Calculated properties

Within HSE06-D3(BJ), the band of the Si-O stretch of OH bonded to Si (mixed with the motion of the slab's own bonds; 3 modes per cell) at the reacting site after the step O-H* + HfI4 → O-HfI3* + HI on (101)-oriented alpha-cristobalite SiO2 with 4.9 Q3 Si-OH surface sites per nm² (cell area 1.6 nm²) (remark: such values missed their lab check in r2SCAN+rVV10; the product may have lower forms) is found to have an intensity-weighted mean harmonic frequency of 980 cm^-1.